Relaxed structures from a DFT study of C2H4 adsorbed on α-cristobalite SiO2(101) with 4.9 F per nm²

They can include metastable forms and reference structures, such as a clean host or a free molecule. Learned potentials proposed many of the starting structures, and made any amorphous part.

A slab (C2F8H12O56Si32), relaxed in r2SCAN+rVV10 with the first 40 atoms held:
110
Lattice="12.8567 0 0 -2.0524 12.6918 0 0 0 29" pbc="T T F"
H 7.08 2.814 5
H 3.353 5.987 5
H -0.375 9.16 5
H 8.755 12.333 5
H 1.73 0.184 5.474
H 10.859 3.357 5.474
H 7.132 6.53 5.474
H 3.405 9.703 5.474
O 5.86 1.102 6.332
O 2.133 4.275 6.332
O 11.262 7.448 6.332
O 7.535 10.621 6.332
Si 6.589 2.542 6.355
Si 2.862 5.715 6.355
Si -0.866 8.888 6.355
Si 8.264 12.061 6.355
Si 2.254 0.294 6.843
O 9.267 0.518 6.773
Si 11.383 3.467 6.843
O 5.539 3.691 6.773
Si 7.656 6.64 6.843
O 1.812 6.864 6.773
Si 3.929 9.813 6.843
O 10.941 10.037 6.773
O 0 2.816 6.898
O 9.129 5.989 6.898
O 5.402 9.162 6.898
O 1.675 12.335 6.898
Si 5.232 0.017 7.345
O 2.383 1.84 7.29
Si 1.505 3.19 7.345
O 11.512 5.013 7.29
Si 10.634 6.363 7.345
O 7.785 8.186 7.29
Si 6.907 9.536 7.345
O 4.058 11.358 7.29
O 7.806 2.577 7.414
O 4.078 5.75 7.414
O 0.351 8.923 7.414
O 9.48 12.096 7.414
Si 9.104 1.718 7.845
Si 5.376 4.892 7.845
Si 1.649 8.065 7.845
Si 10.778 11.238 7.845
O 10.408 2.673 7.866
O 6.68 5.846 7.866
O 2.954 9.019 7.865
O -0.774 12.192 7.865
O 5.262 0.642 8.835
O 1.531 3.821 8.834
O 10.665 6.991 8.833
O 6.942 10.166 8.833
O 8.903 1.122 9.33
O 5.176 4.296 9.329
O 1.445 7.474 9.329
O 10.577 10.644 9.33
Si 4.713 0.35 10.324
O 0.25 2.087 10.302
Si 0.98 3.528 10.322
O 9.382 5.271 10.32
Si 10.122 6.708 10.325
O 5.665 8.438 10.31
Si 6.393 9.88 10.323
O 1.934 11.599 10.312
O 3.661 1.499 10.742
O 9.073 7.859 10.745
O 5.342 11.029 10.74
Si 9.515 1.268 10.82
Si 5.789 4.439 10.819
O -0.08 4.664 10.753
Si 2.066 7.606 10.817
Si -1.664 10.789 10.819
O 10.986 0.608 10.883
O 7.262 3.782 10.882
O 3.543 6.96 10.861
O -0.193 10.132 10.878
O 9.659 2.82 11.242
O 5.933 5.99 11.246
O -1.522 12.34 11.247
Si 12.495 0.983 11.302
Si 8.768 4.156 11.307
Si 5.046 7.329 11.299
O 2.197 9.154 11.261
Si 1.313 10.495 11.311
O 5.928 0.395 11.384
O 2.199 3.564 11.379
O 11.342 6.748 11.378
O 7.606 9.919 11.386
O 8.535 0.489 11.83
Si 3.502 2.715 11.794
O 4.806 3.656 11.825
Si -0.22 5.889 11.8
O 1.109 6.788 11.814
Si 8.911 9.071 11.799
O 10.208 10.017 11.83
Si 5.18 12.239 11.797
F 12.529 1.564 12.762
F 8.799 4.725 12.772
F 5.068 7.902 12.763
F 1.353 11.096 12.764
F 3.296 2.139 13.236
F -0.436 5.321 13.245
F 8.707 8.492 13.241
F 4.974 11.656 13.237
H -0.828 9.973 14.145
H 11.288 8.292 14.329
C -0.68 8.913 14.321
C 0.527 8.411 14.543
H 1.41 9.04 14.549
H 0.676 7.356 14.737

A slab (C2F8H12O56Si32), relaxed in r2SCAN+rVV10 with the first 40 atoms held:
110
Lattice="12.8567 0 0 -2.0524 12.6918 0 0 0 29" pbc="T T F"
H 7.08 2.814 5
H 3.353 5.987 5
H -0.375 9.16 5
H 8.755 12.333 5
H 1.73 0.184 5.474
H 10.859 3.357 5.474
H 7.132 6.53 5.474
H 3.405 9.703 5.474
O 5.86 1.102 6.332
O 2.133 4.275 6.332
O 11.262 7.448 6.332
O 7.535 10.621 6.332
Si 6.589 2.542 6.355
Si 2.862 5.715 6.355
Si -0.866 8.888 6.355
Si 8.264 12.061 6.355
Si 2.254 0.294 6.843
O 9.267 0.518 6.773
Si 11.383 3.467 6.843
O 5.539 3.691 6.773
Si 7.656 6.64 6.843
O 1.812 6.864 6.773
Si 3.929 9.813 6.843
O 10.941 10.037 6.773
O 0 2.816 6.898
O 9.129 5.989 6.898
O 5.402 9.162 6.898
O 1.675 12.335 6.898
Si 5.232 0.017 7.345
O 2.383 1.84 7.29
Si 1.505 3.19 7.345
O 11.512 5.013 7.29
Si 10.634 6.363 7.345
O 7.785 8.186 7.29
Si 6.907 9.536 7.345
O 4.058 11.358 7.29
O 7.806 2.577 7.414
O 4.078 5.75 7.414
O 0.351 8.923 7.414
O 9.48 12.096 7.414
Si 9.104 1.718 7.845
Si 5.376 4.891 7.845
Si 1.649 8.065 7.845
Si 10.778 11.238 7.844
O 10.408 2.673 7.866
O 6.68 5.846 7.866
O 2.953 9.019 7.866
O -0.774 12.192 7.865
O 5.268 0.648 8.833
O 1.534 3.813 8.836
O 10.659 6.995 8.833
O 6.938 10.165 8.833
O 8.902 1.124 9.33
O 5.176 4.295 9.33
O 1.45 7.468 9.329
O 10.575 10.647 9.329
Si 4.721 0.361 10.323
O 0.262 2.079 10.319
Si 0.987 3.523 10.326
O 9.383 5.258 10.301
Si 10.111 6.701 10.322
O 5.657 8.444 10.319
Si 6.397 9.881 10.325
O 1.941 11.611 10.311
O 3.669 1.509 10.741
O -0.064 4.671 10.744
O 5.349 11.032 10.746
Si 9.519 1.27 10.818
Si 5.791 4.441 10.819
Si 2.064 7.611 10.819
O 9.05 7.835 10.755
Si -1.66 10.777 10.816
O 10.989 0.611 10.874
O 7.262 3.781 10.88
O 3.537 6.955 10.881
O -0.181 10.133 10.857
O 9.663 2.82 11.245
O 5.934 5.993 11.241
O 2.208 9.162 11.246
Si 12.494 0.973 11.313
Si 8.77 4.155 11.3
Si 5.044 7.329 11.306
Si 1.32 10.501 11.298
O -1.53 12.324 11.263
O 5.934 0.401 11.385
O 2.205 3.57 11.383
O 11.331 6.737 11.377
O 7.619 9.922 11.377
O 8.536 0.499 11.831
Si 3.508 2.72 11.798
O 4.811 3.662 11.831
Si -0.223 5.889 11.794
O 1.082 6.828 11.825
Si 8.912 9.061 11.801
O 10.243 9.956 11.813
Si 5.186 12.245 11.799
F 12.524 1.568 12.769
F 8.803 4.736 12.761
F 5.075 7.897 12.772
F 1.34 11.074 12.762
F 3.301 2.139 13.237
F -0.431 5.315 13.237
F 8.694 8.496 13.246
F 4.981 11.667 13.242
H 10.233 0.282 14.137
H 7.604 11.232 14.336
C 8.429 11.936 14.333
C 9.674 11.555 14.581
H 10.493 12.266 14.592
H 9.92 10.521 14.791

A slab (C2F8H12O56Si32), relaxed in r2SCAN+rVV10 with the first 40 atoms held:
110
Lattice="12.8567 0 0 -2.0524 12.6918 0 0 0 29" pbc="T T F"
H 7.08 2.814 5
H 3.353 5.987 5
H -0.375 9.16 5
H 8.755 12.333 5
H 1.73 0.184 5.474
H 10.859 3.357 5.474
H 7.132 6.53 5.474
H 3.405 9.703 5.474
O 5.86 1.102 6.332
O 2.133 4.275 6.332
O 11.262 7.448 6.332
O 7.535 10.621 6.332
Si 6.589 2.542 6.355
Si 2.862 5.715 6.355
Si -0.866 8.888 6.355
Si 8.264 12.061 6.355
Si 2.254 0.294 6.843
O 9.267 0.518 6.773
Si 11.383 3.467 6.843
O 5.539 3.691 6.773
Si 7.656 6.64 6.843
O 1.812 6.864 6.773
Si 3.929 9.813 6.843
O 10.941 10.037 6.773
O 0 2.816 6.898
O 9.129 5.989 6.898
O 5.402 9.162 6.898
O 1.675 12.335 6.898
Si 5.232 0.017 7.345
O 2.383 1.84 7.29
Si 1.505 3.19 7.345
O 11.512 5.013 7.29
Si 10.634 6.363 7.345
O 7.785 8.186 7.29
Si 6.907 9.536 7.345
O 4.058 11.358 7.29
O 7.806 2.577 7.414
O 4.078 5.75 7.414
O 0.351 8.923 7.414
O 9.48 12.096 7.414
Si 9.104 1.719 7.845
Si 5.376 4.892 7.845
Si 1.649 8.064 7.845
Si 10.778 11.238 7.845
O 10.408 2.673 7.866
O 6.68 5.847 7.865
O 2.953 9.019 7.866
O -0.774 12.192 7.866
O 5.263 0.645 8.833
O 1.54 3.82 8.833
O 10.664 6.989 8.835
O 6.933 10.167 8.833
O 8.9 1.128 9.33
O 5.176 4.298 9.33
O 1.448 7.469 9.33
O 10.578 10.642 9.329
Si 4.719 0.363 10.325
O 0.26 2.094 10.311
Si 0.99 3.535 10.322
O 9.387 5.255 10.31
Si 10.114 6.698 10.323
O 5.65 8.436 10.303
Si 6.382 9.877 10.322
O 1.926 11.619 10.32
O 3.671 1.516 10.742
O -0.061 4.685 10.739
O 9.063 7.848 10.741
Si 9.519 1.263 10.818
Si 5.79 4.445 10.819
Si 2.06 7.615 10.82
Si -1.667 10.786 10.819
O 5.324 11.015 10.751
O 10.996 0.615 10.864
O 7.261 3.788 10.88
O 3.531 6.955 10.884
O -0.194 10.129 10.883
O 5.933 5.996 11.245
O 2.204 9.168 11.241
O -1.522 12.337 11.245
Si 12.499 0.984 11.3
O 9.652 2.811 11.26
Si 8.767 4.152 11.311
Si 5.039 7.331 11.302
Si 1.313 10.504 11.307
O 5.938 0.404 11.379
O 2.202 3.573 11.386
O 11.329 6.742 11.383
O 7.6 9.911 11.379
O 8.561 0.448 11.817
Si 3.508 2.727 11.798
O 4.804 3.674 11.83
Si -0.223 5.894 11.797
O 1.079 6.837 11.83
Si 8.904 9.062 11.794
O 10.208 10.004 11.826
Si 5.181 12.238 11.8
F 12.523 1.557 12.764
F 8.81 4.753 12.763
F 5.074 7.91 12.763
F 1.345 11.072 12.773
F 3.305 2.146 13.239
F -0.429 5.31 13.236
F 8.697 8.486 13.235
F 4.965 11.667 13.244
H 6.637 3.682 14.143
C 6.758 2.621 14.333
H 5.853 2.025 14.361
C 7.954 2.089 14.547
H 8.854 2.692 14.533
H 8.075 1.033 14.755

A slab (C2F8H12O56Si32), relaxed in r2SCAN+rVV10 with the first 40 atoms held:
110
Lattice="12.8567 0 0 -2.0524 12.6918 0 0 0 29" pbc="T T F"
H 7.08 2.814 5
H 3.353 5.987 5
H -0.375 9.16 5
H 8.755 12.333 5
H 1.73 0.184 5.474
H 10.859 3.357 5.474
H 7.132 6.53 5.474
H 3.405 9.703 5.474
O 5.86 1.102 6.332
O 2.133 4.275 6.332
O 11.262 7.448 6.332
O 7.535 10.621 6.332
Si 6.589 2.542 6.355
Si 2.862 5.715 6.355
Si -0.866 8.888 6.355
Si 8.264 12.061 6.355
Si 2.254 0.294 6.843
O 9.267 0.518 6.773
Si 11.383 3.467 6.843
O 5.539 3.691 6.773
Si 7.656 6.64 6.843
O 1.812 6.864 6.773
Si 3.929 9.813 6.843
O 10.941 10.037 6.773
O 0 2.816 6.898
O 9.129 5.989 6.898
O 5.402 9.162 6.898
O 1.675 12.335 6.898
Si 5.232 0.017 7.345
O 2.383 1.84 7.29
Si 1.505 3.19 7.345
O 11.512 5.013 7.29
Si 10.634 6.363 7.345
O 7.785 8.186 7.29
Si 6.907 9.536 7.345
O 4.058 11.358 7.29
O 7.806 2.577 7.414
O 4.078 5.75 7.414
O 0.351 8.923 7.414
O 9.48 12.096 7.414
Si 9.104 1.718 7.845
Si 5.376 4.892 7.845
Si 1.649 8.064 7.846
Si 10.779 11.238 7.845
O 10.408 2.673 7.866
O 6.68 5.846 7.866
O 2.954 9.019 7.865
O -0.774 12.192 7.865
O 5.264 0.649 8.832
O 1.54 3.818 8.832
O 10.664 6.99 8.835
O 6.937 10.164 8.834
O 8.9 1.124 9.33
O 5.174 4.297 9.33
O 1.444 7.478 9.334
O 10.578 10.645 9.331
Si 4.7 0.366 10.316
O 0.22 2.115 10.307
Si 0.972 3.547 10.317
O 9.351 5.287 10.315
Si 10.106 6.716 10.323
O 5.634 8.454 10.313
Si 6.377 9.889 10.321
O 1.91 11.619 10.294
O 3.653 1.522 10.728
O -0.068 4.712 10.712
O 9.068 7.882 10.731
O 5.333 11.049 10.728
Si 9.503 1.281 10.822
Si 5.775 4.45 10.823
Si 2.048 7.625 10.828
Si -1.675 10.805 10.822
O 10.972 0.619 10.899
O 7.245 3.79 10.9
O 3.521 6.968 10.894
O -0.206 10.147 10.901
O 9.648 2.835 11.235
O 5.919 6.004 11.239
O -1.531 12.36 11.235
Si 12.482 1.001 11.306
Si 8.755 4.169 11.309
Si 5.03 7.341 11.308
O 2.19 9.178 11.252
Si 1.306 10.518 11.305
O 5.907 0.401 11.386
O 2.179 3.572 11.387
O 11.313 6.744 11.391
O 7.586 9.925 11.388
O 8.514 0.51 11.831
Si 3.488 2.726 11.792
O 4.786 3.675 11.828
Si -0.233 5.902 11.795
O 1.071 6.839 11.835
Si 8.898 9.085 11.793
O 10.188 10.042 11.833
Si 5.165 12.251 11.794
F 12.527 1.571 12.769
F 8.8 4.738 12.774
F 5.073 7.911 12.772
F 1.368 11.125 12.755
F 3.287 2.136 13.228
F -0.433 5.264 13.213
F 8.695 8.495 13.232
F 4.964 11.659 13.229
H -0.994 9.967 14.074
C -0.414 9.132 14.45
H 10.825 7.784 14.553
H 0.64 9.313 14.624
C -0.974 7.959 14.711
H -0.397 7.131 15.105
